First-principles data

Within r²SCAN, an In atom (bonded to 5 O; 3.89 Å from the defect) at interstitial H (charge -1; as a hydroxyl; nearest metals Ga at 2.3 Å, In at 2.4 Å, Ga at 2.6 Å, In at 2.6 Å and In at 3.4 Å) in amorphous In-Ga mixed oxide with a molar In-to-Ga ratio of 3:1 (remark: not checked against measurements; a learned potential made the glass; it may ionize in a larger cell; metals trap two of the electrons, and in HSE06 such forms are almost never as stable as charge +1; without the cell's charged background, about 0.2 eV higher per unit of positive charge; with the core hole its sign may differ) is found to have an In 1s XPS binding energy shift (initial-state approximation) referenced to the mean of all In sites in the defect-free film of 0.24 eV and an initial-state In 1s core-level binding energy shift relative to the same atom in the defect-free structure of -0.12 eV. Within r²SCAN+rVV10, the band of the up-and-down vibration of H bonded to three Rh (one mode per cell) at the reacting site before the step OMe* + H* → MeOH (earlier: MeOH dissociates at a bond to H) on Rh(111) with no preadsorbed species (slab model with a cell area of 1.0 nm²) (remark: not checked against measurements) is found to have an IR intensity per cell with the field normal to the surface of 0.3 km/mol. Within DD-PBE0 on r²SCAN geometries, interstitial Co in amorphous AlN (q = 0, cell-to-cell mean) (remark: not checked against measurements; a learned potential made the glass; a lower path may be missing) is found to have a barrier to diffuse 10 Å from its lowest-energy site of 2.60 eV. Within r²SCAN, wurtzite ZnO:Sc with 8.33% cation-site substitution and 4.17% of cation sites vacant for charge compensation (zero external stress, random alloy modelled by one Zn42Sc4O48 SQS) (remark: the same calculation in r2SCAN+rVV10 missed its lab check) is found to have an ε_xx^∞ (x ⊥ c) of 4.08 and an electronic contribution-only relative permittivity ε_∞,33, 3 ∥ c of 4.13. the reaction Co(iPr-amd)2* → Co(CH3CH(CH3)NC(CH3)NC(CH3)CH3)(iPr-amd)* + H* on Co/Si-terminated CoSi(100) precovered with 20.5 Co per nm² (1.56 nm² cell, iPr-amd: N,N'-diisopropylacetamidinate) was studied in r²SCAN+rVV10//rev-vdW-DF2 (remark: the same calculation in rev-vdW-DF2 missed its lab check on clean surfaces' barriers; the energy of spin polarization is rev-vdW-DF2's; the slab's lower magnetic state isn't used; may be off by tenths of an eV, from the treatment of spin; may be bound too weakly, as this method favours another spin), where its E_TS − E_IS, with the adsorbed reactant as initial state equals 0.71 eV. Within r²SCAN on HSE06 geometries, a Sr substitutional on Al in 2H-AlN (charge 0, spin 1/2, about Cs symmetry, nucleus: N with 4 Al at 1.85 to 1.90 Å, 2.73 Å from the atom with the most spin, mean of 2 alike) (remark: in a test radical the isotropic part was over 25% off the all-electron value) is found to have an a_iso(¹⁴N) of 4.89 MHz and a ¹⁴N anisotropic hyperfine constant b (A∥ = a + 2b) of 3.30 MHz. K diffusing by the vacancy mechanism in zirconium nitride ZrN [Fm-3m] (occupying the Zr lattice site, associated with a missing Zr atom) was studied in r²SCAN, where its Q_B(K, TS) from Bader charge analysis equals 0.59 e, its transition-state potassium magnetic moment equals 0 μ_B, its relaxation volume at the saddle point equals 9.3 Å³, its shortest K-N interatomic distance at the saddle point equals 2.37 Å and its shortest K-Zr interatomic distance at the saddle point equals 2.51 Å. the F-43m AlP host with carbon incorporated at 3.12% of the phosphorus lattice positions (7.6×10²⁰ cm⁻³) (periodic dopants in charge state q = 0, undoped lattice parameters from r2SCAN, w/o SOC) was studied in HSE06 on r²SCAN geometries (remark: this method missed its lab check), where its calculated band-gap change ΔE_g for jellium hole doping of the pure host to the same carrier concentration equals 0.005 eV, its optical mass of the pristine host at the same hole density with compensating jellium equals 0.613 mₑ and its unscreened plasma energy E_p of the host crystal with the same hole density compensated by jellium instead of dopant ions equals 1.31 eV.